We ran r2SCAN meta-GGA on Li<sub>23</sub>Sr<sub>6</sub> in Fm-3m (remark: metallic, and in good metals electrons carry most of the heat) and found that its ratio of bulk modulus to shear modulus is 2.06, its longitudinal sound velocity v<sub>L</sub> is 4.00 km s⁻¹, its transverse speed of sound is 2.17 km s⁻¹, its Debye velocity is 2.42 km s⁻¹, its T<sub>Debye</sub> is 235 K and its κ<sub>L</sub>,min is 0.49 W/m·K.